Calculated properties

* SrCO3 [P21/m], (010) surface, 10.1 Å film: PBEsol electron affinity (EA) 1.89 eV
* MgV2O2F8 [C2/m], sheet, 3 layers: LDA electron affinity (EA) 6.59 eV
* CaHgSn [P63mc], (11-20) surface, 9.6 Å film: PBEsol electron affinity (EA) 3.07 eV
* barite-type TlO4Cl, (010) facet, film 8.6 angstroms in thickness: r²SCAN electron affinity (EA) 2.44 eV
* IrSbS [Pca2_1], (010) facet, film 12.0 angstroms in thickness: r²SCAN electron affinity (EA) 4.56 eV
* TiWO5 [Cm], (010) facet, film 5.7 angstroms in thickness: HSE06 electron affinity (EA) 4.92 eV
* Hf2Pt3S7Se3 [Cm], sheet, 1 layer: r2SCAN+rVV10 electron affinity (EA) 4.80 eV
* Ca2AsH [P4/nmm], (100) surface, 4.4 Å film: SCAN+rVV10 electron affinity (EA) 1.53 eV
* CuHg2InSe4 [Cm], (010) surface, 6.3 Å film: PBEsol+D3 electron affinity (EA) 4.09 eV
* orthorhombic CuGeO3, nanosheet, 1-layer: HSE06+D3(BJ) (remark: not the ground state) electron affinity (EA) 4.67 eV
* La2GeS5 [Pbam], (100) facet, film 3.9 angstroms in thickness: HSE12 electron affinity (EA) 4.93 eV
* LaAlWO6 [P312], (11-20) facet, film 10.1 angstroms in thickness: HSE06 electron affinity (EA) 3.65 eV
* Pb4SnSSe4 [I4/m], (100) surface, 14.3 Å film: PBEsol electron affinity (EA) 4.15 eV
* InSbSe2 [R-3m], (10-10) facet, film 12.0 angstroms in thickness: HSE12s electron affinity (EA) 4.19 eV
* BaTiO3 [P21/m], (001) surface, 12.6 Å film: vdW-DF2 electron affinity (EA) 2.12 eV; vs observed: BaTiO3 (phase not stated): electron affinity 3.82 eV (conduction band minimum relative to vacuum)
* Cs2LuAgF6 [Fm-3m], (110) facet, film 6.4 angstroms in thickness: HSE06 electron affinity (EA) 2.64 eV